Simulation summary

r2SCAN+rVV10 predicts that Ag$_2$CdSnSe$_2$S$_2$ (space group Pc) has a G-modulus of 12 GPa and an elastic modulus of 33 GPa.